Calculated properties

Within r2SCAN50, Ba4SiGe3N8 in P-4 (remark: doubtful: it includes the strain energy of another functional's geometry) is found to have a mixing enthalpy with respect to I-42d BaSiN2 and I-42d BaGeN2 of 9.599 meV per atom.